Calculated properties

| crystal | case | functional | remark | reactive adsorption energy E_ads vs. gas-phase adsorbate (more negative = stronger binding) [eV] |
|---|---|---|---|---|
| Si(100)-(2×1) with one F on each dimer atom and adsorbed AlCl₃ | coverage 0.85 per nm², reacted: split into AlFCl2 (with F from the surface, on F) and Cl (on Si), 1 Al-Cl bond opened | RPBE-D3//r2SCAN+rVV10 | not checked against measurements; counts from the monomer, though the vapour can be largely dimers; other products may be lower | -0.80 |
| MeSH adsorbed on W(110), with half a layer of O in threefold hollows (2×1) | coverage 0.88 per nm², reacted: split into CH3S (on W) and H (on W), 1 S-H bond opened | RPBE | not checked against measurements; other products may be lower | -1.43 |
| InMe3 adsorbed on amorphous Al2O3 with 7.2 OH per nm² | coverage 0.90 per nm², reacted: split into InC2H6 (on O) and CH3 (on Al), 1 In-C bond opened | r2SCAN+rVV10 | not checked against measurements; one small patch, and a learned potential made the glass; the surface is metastable, as it has a lower form; other products may be lower | -1.37 |
| CF₂ on hydroxylated monoclinic HfO₂(001) with 7.6 bridging OH per nm² | coverage 0.95 per nm², reacted: split into CF (on Hf and O) and F (on Hf), 1 C-F bond opened | r2SCAN+rVV10 | not checked against measurements; other products may be lower | -2.98 |
| atomic N adsorbed on α-quartz SiO2(0001) with 9.7 geminal silanols per nm² | coverage 0.70 per nm², reacted: NOH (with OH from the surface, on Si) | rev-vdW-DF2//r2SCAN+rVV10 | the same calculation in r2SCAN+rVV10 missed its lab check; other products may be lower | -1.33 |
| HCl/m-ZrO₂(1̄11), hydroxylated (terminal OH: 2.3 nm⁻², bridging OH: 2.3 nm⁻², H₂O: 2.3 nm⁻²) | coverage 0.75 per nm², reacted: split into Cl (on Zr) and H (on O), 1 Cl-H bond opened | rev-vdW-DF2//r2SCAN+rVV10 | not checked against measurements; other products may be lower | -1.53 |
| SiI4 adsorbed on bare Ge(100), with buckled dimers (p(2×2)) | coverage 0.78 per nm², reacted: split into SiI2 (on Ge) and 2 × I (on Ge), 2 I-Si bonds opened | r2SCAN+rVV10 | this method missed its lab check; other products may be lower | -2.93 |
| trisilylamine adsorbed on hydroxylated wurtzite ZnO(10-10), with 3.0 terminal OH, 3.0 bridging OH and 3.0 H2O per nm² | coverage 0.75 per nm², reacted: split into Si3NOH9 (with OH from the surface, unbound) and H (on Zn), 1 Si-H bond opened | r2SCAN+rVV10 | not checked against measurements; other products may be lower | -1.02 |
| WCl5 adsorbed on Mo(110), with half a layer of O in threefold hollows (2×1) | coverage 0.89 per nm², reacted: split into WCl4 (on Mo and O) and Cl (on Mo), 1 W-Cl bond opened | vdW-DF2 | not checked against measurements; other products may be lower | -2.21 |
| H₂O₂ on TiN(111) terminated by a complete O layer in the following N positions, with H on one third of the O | coverage 1.08 per nm², reacted: split into 2 × OH (on Ti), 1 O-O bond opened | rev-vdW-DF2 | not checked against measurements; an idealized termination; other products may be lower | -4.51 |
| SiH3(NEt2) adsorbed on bare Ru(0001) | coverage 0.99 per nm², reacted: split into SiC4H10N (on Ru) and 3 × H (on Ru), 2 Si-H and 1 C-H bonds opened | rev-vdW-DF2 | the same calculation in r2SCAN+rVV10 missed its lab check | -3.99 |
| CF₂ on Si₀.₅Ge₀.₅(100) whose Si–Ge dimers carry OH on Si and H on Ge, alternating sides along the row | coverage 0.82 per nm², reacted: its C on 1 Ge and 1 Si, inserted into a surface bond, and in the surface 1 Ge-Si bond opened | rev-vdW-DF2//r2SCAN+rVV10 | not checked against measurements; one random arrangement of the alloy; other products may be lower | -2.41 |